DFT results

orthorhombic AlScPAs (Pmn2₁, No. 31) (lattice parameters set to InAlPAs values) was studied in GGA-PBEsol, where its average nearest-neighbor distance ⟨dNN⟩ equals 2.452 Å and its Sc-site bond length averaged over the 4 nearest neighbours equals 2.583 Å.
Within GGA-PBE, orthorhombic Al₂Ni₃Pt₃ (Pmmm, No. 47) (+2.4% biaxial strain parallel to (001), zero out-of-plane strain) is found to have an average nearest-neighbor distance ⟨dNN⟩ of 2.623 Å, a shortest Al nearest-neighbour distance of 2.596 Å and a distance from Al to its farthest first-shell neighbor of 2.800 Å.
Within GGA-PBEsol, orthorhombic NiPtFe₂ (Pmmm, No. 47) (+4.5% biaxial strain parallel to (010), zero out-of-plane strain) is found to have an average nearest-neighbor distance ⟨dNN⟩ of 2.572 Å, a shortest Pt nearest-neighbour distance of 2.682 Å and a distance from Pt to its farthest first-shell neighbor of 2.727 Å.
tetragonal Cd₃Pb₃S₂Se₄ (P4mm, No. 99) (+1.6% biaxial strain parallel to (110), zero out-of-plane strain) was studied in r²SCAN, where its average nearest-neighbor distance ⟨dNN⟩ equals 2.790 Å and its shortest Pb nearest-neighbour distance equals 2.801 Å.
Within GGA-PBEsol, tetragonal PdNiGe (P4/nmm, No. 129) (lattice parameters set to IrPdGe values) is found to have an average nearest-neighbor distance ⟨dNN⟩ of 2.469 Å and a Ni-site bond length averaged over the 12 nearest neighbours of 2.702 Å.
Within GGA-PBEsol, an atomically thin sheet of VOBr (under an in-plane biaxial strain of +4%) is found to have an average nearest-neighbor distance ⟨dNN⟩ of 2.184 Å, a geometric thickness (center to center of the outermost atoms) of 5.050 Å, a shortest V nearest-neighbour distance of 2.017 Å and a distance from V to its farthest first-shell neighbor of 2.084 Å.
trigonal CuCoW (P3₁12, No. 151) (lattice parameters set to WCoAl values) was studied in DFT-LDA, where its average nearest-neighbor distance ⟨dNN⟩ equals 2.560 Å and its Cu-site bond length averaged over the 12 nearest neighbours equals 2.634 Å.
Within GGA-PBEsol, tetragonal CuAsS₂ (P4̄m2, No. 115) (lattice parameters set to CuAsSe₂ values) is found to have an average nearest-neighbor distance ⟨dNN⟩ of 2.464 Å and a S-site bond length averaged over the 4 nearest neighbours of 2.484 Å.